Computed values

rhombohedral PtPd$_{2}$Au(10$\bar{1}$0) surface in R$\bar{3}$m, 8.0 Å film
functional: DFT-PBEsol
work function: 5.33 eV

CaHfV2O8 in I-4m2, (100) surface, 10.5 Å film
functional: PBEsol+U
remark: doubtful: it includes the strain energy of another functional's geometry
surface energy: 0.54 J/m²

hexagonal Bi$_{2}$Si$_{3}$O$_{9}$ in P6$_{3}$/m, manganese substitutional on silicon, 1 in 6
functional: BEEF-vdW
net spin moment of the cell: 3 μB
largest spin moment on one atom: 2.552 μB

VSn3Se8 in P-3m1
functional: HSE06+D3(BJ)
calculated band gap: 0.00 eV

monoclinic PbCd$_{5}$S$_{3}$Se$_{3}$ in Cm, neutral lithium at an interstitial site, 36-atom cell, from the pure elements
functional: r2SCAN+rVV10
remark: doubtful: it includes the strain energy of another functional's geometry
formation energy: -0.58 eV

orthorhombic TiMo$_{2}$TaSi$_{4}$ in Pmm2, vanadium substitutional on molybdenum (next to 2 Mo, 6 Si and 4 Ta), 1 in 8
functional: HISS
density of states within about 0.4 eV of the Fermi level: 0.327 states/eV per atom

rhombohedral Mg$_{4}$Au$_{2}$Zn in R$\bar{3}$m, neutral vacant gold site, 28-atom cell
functional: optB86b-vdW
density of states within about 0.4 eV of the Fermi level: 0.338 states/eV per atom

tetragonal V$_{2}$NiCu(110) surface in P4/mmm, 8.8 Å film
functional: DFT-PBEsol
density of states within about 0.2 eV of the Fermi level: 1.106 states/eV per atom

hexagonal TiCu$_{3}$Al$_{2}$ in P6$_{3}$/mmc, zinc substitutional on aluminum, 1 in 12
functional: DFT-r2SCAN
density of states within about 0.4 eV of the Fermi level: 0.453 states/eV per atom

orthorhombic Mg$_{3}$V$_{2}$O$_{8}$ (magnesium orthovanadate) in Cmce, bismuth substitutional on magnesium (site 2 of 2), 1 in 6
functional: EV93
net spin moment of the cell: 0.994 μB
largest spin moment on one atom: 0.480 μB

Mg3Hg2Se5 in I-4m2, (100) surface, 6.4 Å film
functional: r2SCAN+rVV10
ionization potential: 5.41 eV

cubic KBaSb(110) surface in F$\bar{4}$3m, 14.4 Å film
functional: DFT (LDA)
electron affinity: 2.57 eV